Ba2Cl2P2SnZr, atomically thin sheet | GGA-PBE (remark: doubtful) | CBM depth below vacuum 3.11 eV
Al2AsGaSr (11-20) (space group P3m1), 8.5 Å thin film | r²SCAN | CBM depth below vacuum 3.20 eV
ordered AlTe0.5Se0.5, atomically thin sheet | PBE+D3 (remark: doubtful) | CBM depth below vacuum 3.67 eV
SbScSeTe2, neutral Te_Se center in a sheet, supercell size: 35 atoms | HSEsol (remark: doubtful) | CBM depth below vacuum 4.08 eV
matlockite-type BrFPb (100), 10.4 Å thin film | HSE06@PBE | CBM depth below vacuum 3.00 eV
boron nitride (space group P-6m2), atomically thin sheet, 3L | LDA | CBM depth below vacuum 1.76 eV [measured: BN (cubic, F-43m): electron affinity = -0.3 eV]
BaH2 (space group Pnma), (100) surface, 6.6 Å film | vdW-DF-cx | CBM depth below vacuum 1.60 eV
magnesium orthostannate (010) (space group Pbam), 14.7 Å thin film | GGA-PBE | CBM depth below vacuum 3.63 eV
In2AlP2As (space group Imm2), (100) surface, 6.2 Å film | r²SCAN | CBM depth below vacuum 4.62 eV
MgCdS2, (11-20) film, about 8 Å thick ({110} on the underlying cubic axes), with Te for the outermost S | HSE06@PBE | CBM depth below vacuum 3.41 eV
TlGaSeTe (space group R3m), sheet, 2 layers | LDA (remark: doubtful) | CBM depth below vacuum 3.86 eV
O3-type sodium thiochromite (11-20), 8.8 Å thin film | HSEsol | CBM depth below vacuum 3.88 eV